Compound	System	Theory	Remark	Result
AlCl3 adsorbed on Al-terminated Al3Ti(110) precovered with 8.6 CH3 per nm²	1.4 nm² cell	rev-vdW-DF2	the surface itself rearranges; the layer rearranges into a lower form than its reference; an adsorbed state may be short-lived; the layer has a lower arrangement that the search missed; the layer is metastable	work function change upon adsorption, ΔΦ 1.01 eV; highest harmonic vibrational frequency of the adsorbate 536 cm-1
MoO2(acac)2 adsorbed on Mo(321)	acac: acetylacetonate	rev-vdW-DF2	some starts fell apart, so it may be short-lived	adsorption-induced work function change at a coverage of one adsorbate per 1.67 nm² -0.65 eV